Formula  Space group  Case  Method  Remark  Result
one gold atom on an unsupported 1T-SnS2 monolayer with two sulfur vacancies, one on each side, at the closest possible distance  -  at the transition state for passing through  r2SCAN+rVV10  -  perpendicular distance from the mid-plane of the sheet 0.02 Å; Bader charge of Au -0.46 e; m_Hirshfeld(Au) 0.08 μ_B; net magnetic moment (spin) 1 μ_B; d_min(Au–Sn) 2.50 Å; sheet deformation energy 2.09 eV
clean (110) facet of W  -  reaction HfCl4 → HfCl3* + Cl* at a full inhibitor layer of 1,3-dimethylimidazol-2-ylidene (bound by IMe → C5H7N2* + ½ H2; 3.4 per nm²), 1.48 nm² cell, gas at 10 Pa  transition-state theory on r2SCAN+rVV10  not checked against measurements; from a constrained structure, not a true saddle; the inhibitors move aside, over an unknown barrier; the top may be a constrained point on the way into the layer; with estimated vibrations  activation energy for reaction out of the adsorbed state from the Arrhenius equation at 250 °C 0.65 eV; log10 of the first-order pre-exponential factor for reaction of the adsorbed species in s⁻¹ at 250 °C 13.5; log10(k/s⁻¹) from the adsorbed state at 250 °C 7.2; log10 kr (reverse reaction, kr in s⁻¹) at 250 °C 9.5; log10 of the site-normalized forward reaction rate in s⁻¹ at 250 °C, treating the reaction as irreversible 0.5
the reaction CCHCHCC* → CHCC* + CHC* on Mo(110)  -  -  harmonic transition-state theory on r2SCAN+rVV10//rev-vdW-DF2  the same calculation in rev-vdW-DF2 missed its lab check on barriers  log10 k_fwd (s⁻¹) at 200 °C 3.1; log10 k_fwd (s⁻¹) at 300 °C 4.9; log10 k_fwd (s⁻¹) at 400 °C 6.1; log10 of the site-normalized backward rate constant in s⁻¹ at unit coverages, 300 °C 0.1
(2×1) phase of Br-covered Ge(001)  -  reaction H(g) + Br* → HBr(g) (abstraction by a radical) at a surface Ge atom, 2.56 nm² cell  RPBE//r2SCAN+rVV10  not checked against measurements  adsorption energy before reaction (negative if bound) 0.09 eV; energy of the separated products relative to the separated reactants -1.22 eV; ΔE_rxn from the separated reactants to the adsorbed products, prior to desorption -1.19 eV; desorption energy E_des (gaseous product) -0.03 eV
rock-salt MgO  -  Y_Mg, charge +1, atom: Mg with 6 O at 2.05 to 2.16 Å, 3.1 Å from the defect  r2SCAN  -  QTAIM atomic charge of Mg in the ground state 1.67 e; change in Mg Bader charge relative to the perfect crystal 0.00 e
amorphous InGaZnO4 cooled from the melt at 3 K/ps  -  O atom (bonded to 2 In and 2 Zn; 3.70 Å from the defect) at an O vacancy (charge +2; the missing O was bonded to 1 In, 1 Ga and 1 Zn; nearest metals Ga at 2.2 Å, In at 2.3 Å, Zn at 2.3 Å, Zn at 2.7 Å and Zn at 3.2 Å)  LAK on r2SCAN geometries  such values missed their lab check; a learned potential made the glass  ¹⁷O C_Q 2.01 MHz
PtCl2(CO) + N2O → PtOCl2(CO) + N2 (O transfer, gas phase)  -  -  PBE0-D3(BJ)//ωB97X-D3(BJ)  the same calculation in ωB97M-V missed its lab check on activation energies; strong spin-orbit coupling is left out  enthalpy of the transition state at 298 K relative to the separated reactants for step 1 of 2 on the triplet pathway 186.2 kJ mol⁻¹
amorphous In-Ga-Zn oxide (In:Ga:Zn = 1:2:1)  -  O atom (bonded to 3 Ga and 1 Zn at 1.92 to 2.06 Å), defect-free, quenched sample 1  LAK on r2SCAN geometries  such values missed their lab check; a learned potential made the glass  ¹⁷O C_Q 2.81 MHz
rutile MgF2  #136  Ta_Mg  HSE06  -  highest thermodynamically stable charge state 3 e; lowest charge state that is stable 0.00 e
Al(C2H5)3(ads) + TiCl4(ads) → Al(C2H5)3Cl(ads) + TiCl3(ads) on Al-terminated γ-TiAl(110)  -  -  RPBE//rev-vdW-DF2  -  ΔE‡ from the separately adsorbed reactants 0.94 eV
diamond cubic Si  #227  Au_i, charge 0, spin 1/2, about Td symmetry, nucleus: Au with 10 Si at 2.49 to 2.79 Å, part of the defect and with the most spin  r2SCAN on HSE06 geometries  this charge is never the stable one; probably depends on the cell's size  spin-up minus spin-down electron count in the atom's Voronoi cell 0.119 electrons
intermediate in the aqueous cleavage of the Si-P bond of SiH2(OH)-PH2 (a cluster model of phosphorus-doped silicon) by HF  -  3 further explicit waters, etchant at 1 mol/L, associative path; at this point: adduct  B3LYP-D4/C-PCM  -  Si(central)–P(leaving) bond length 2.288 Å; length of the new Si-F bond 1.802 Å; ∠(new bond, bond to LG) 88 deg
β-Si3N4(0001) with NH2 at 6.0 × 10¹⁴ cm⁻² and NH at 6.0 × 10¹⁴ cm⁻²  -  reaction N-SiH2Cl* + NH2 → N-SiHCl* + NH3 (hydrogen abstraction by a radical; following N-H* + SiH2Cl2 → N-SiH2Cl* + HCl; the grafted Si is bonded to one NH of the surface), 1.50 nm² cell  r2SCAN+rVV10  -  zero-point vibrational energy (ZPVE) correction to the barrier from the adsorbed state -0.02 eV; ZPE contribution to the barrier height measured from the separated reactants 0.03 eV; ZPE correction to the reaction energy from separated reactants to separated products 0.15 eV
hydroxylated monoclinic HfO2(-111), with 2.3 terminal OH, 2.3 bridging OH and 2.3 H2O per nm²  -  etch step *Hf + *OH + HI(g) → *Hf-I + H2O(g) (HI turning OH into H2O), 1.31 nm² cell  r2SCAN+rVV10  not checked against measurements  ΔE (separated reactants → separated products) -0.51 eV; ΔE_rxn (separated reactants → adsorbed products, before desorption) -1.69 eV; desorption energy of the product molecule 1.18 eV
formation of surface-bound ethylcyclopentadienyl and SiI2 from adsorbed cyclo[C(CH2CH3)(SiI2)CHCHCHCH] on the mixed Ni–Si termination of NiSi(111)  -  -  RPBE//rev-vdW-DF2  -  Ea from the adsorbed reactant 0.44 eV
Cl atom transfer from adsorbed SiCl2N(CH3)2 to the Si-terminated (112) surface of tetragonal WSi2, leaving SiClN(CH3)2*  -  -  rev-vdW-DF2  this method missed its lab check  Ea from the adsorbed reactant 0.23 eV
OH-terminated bixbyite Y2O3(111) with a bridging OH density of 3.1 nm⁻²  -  surface Y atom (bonded to 5 O, and to S of the adsorbate; 1.5 Å below the adsorbate-free surface's top heavy atom; one of 3 alike) beside the adsorbed product of the step OH* + EtSH → SEt* + H2O, coverage 0.52 per nm²  PBEsol ΔSCF on r2SCAN+rVV10 geometries  its lab check passed, but had no case like this; the product may have lower forms; less sure for a transition metal in a compound  Y 3d5/2 binding energy shift relative to the substrate peak 0.20 eV
ligand-exchange pathway from SiHCl3 + SiH2I2 to SiHCl2I + SiH2ClI in the gas phase  -  -  transition-state theory with Eckart tunneling on CCSD(T)//ωB97X-D3(BJ)  not checked against measurements; its basis overbinds saddles with such heavy atoms, so the barrier is probably too low  log10 rate constant (cm3 molecule-1 s-1, 100 °C, high-P limit) -39.2; log10 rate constant (cm3 molecule-1 s-1, 200 °C, high-P limit) -34.1; log10 rate constant (cm3 molecule-1 s-1, 300 °C, high-P limit) -30.7; log10 rate constant (cm3 molecule-1 s-1, 400 °C, high-P limit) -28.3
bare Ru(0001)  -  surface Ru atom (bonded to 9 Ru, and to Al of the adsorbate; level with the adsorbate-free surface's top heavy atom; one of 3 alike) beside reacted AlMe2Cl (split into CH3Al (on Ru), CH3 (on Ru) and Cl (on Ru)), coverage 0.99 per nm²  r2SCAN+rVV10  other products may be lower  smallest bonded Ru–Ru distance 2.58 Å; length of the longest ruthenium–ruthenium bond 2.77 Å; bond length between surface Ru and adsorbate Al 2.51 Å
oxygen vacancy in amorphous indium–gallium–zinc oxide (In:Ga:Zn atomic ratio 5:1:6)  -  162-atom sample no. 5  r2SCAN  a learned potential made the glass; not checked against measurements  arithmetic mean of the locally relaxed energies at all O sites, relative to the lowest-energy form found, at charge +2 1.18 eV; std. dev. of the energy over all O sites, charge +2, locally relaxed structures 0.62 eV
1T-RhTe2  -  r2SCAN structure  r2SCAN + Boltzmann transport with a constant mean free path  this method missed its lab check; without dispersion, so weakly bound layers or chains may lie too far apart  apparent carrier concentration from the magnitude of the mean Hall coefficient at 295 K 2.91 ×10²² cm⁻³; Hall mobility μH at 295 K per nanometer of mean free path 1.55 cm² V⁻¹ s⁻¹
clean (2×2)-reconstructed GaAs(111)B surface  -  reaction In(CH3)3(g) → In(CH3)2* + CH3* (dissociative adsorption) at two atoms of one trimer (bare As and bare As), 1.66 nm² cell  r2SCAN+rVV10  this method missed its lab check on barriers  activation barrier relative to the adsorbed state 1.20 eV; relative energy of the transition state (zero = separated reactants) 0.61 eV; overall barrier height, largest energy difference between any state and a later, higher one 1.20 eV
alpha-Al2O3  -  C_i, charge +4, no free-carrier scattering, 1e20 defects/cm³, averaged over directions  r2SCAN + T-matrix and Boltzmann transport  this method missed its lab check on dopants that give free carriers; the defect's scattering is probably a little low  thermal conductivity (lattice part, 200 K) 49.4 W m⁻¹ K⁻¹; thermal conductivity (lattice part, 400 K) 21.5 W m⁻¹ K⁻¹; thermal conductivity (lattice part, 600 K) 14.7 W m⁻¹ K⁻¹
gas-phase reaction Hf(N(CH3)2)4 + SiH(NH2)3 → HfH(N(CH3)2)3 + Si(NH2)3(N(CH3)2)  -  second reactant: a molecular model of a hydride on nitride; surface modeled: silicon nitride  PW6B95-D3(BJ)//ωB97X-D3(BJ)  not checked against measurements  ΔH_rxn at 298 K 24.4 kJ mol⁻¹